DFT results

Si-I, $\mathrm{Fe_{i}}$, charge +1, spin 3/2, about C3v symmetry, nucleus: Si with 4 Si at 2.35 to 2.39 Å and 1 Fe at 2.78 Å, 2.78 Å from the atom with the most spin, mean of 3 alike / DD-PBE0 on HSE06 geometries (remark: the isotropic part lacks core polarization) / ²⁹Si a$_{iso}$: -4.79 MHz / anisotropic ²⁹Si hyperfine constant b (A∥ = a + 2b): 0.78 MHz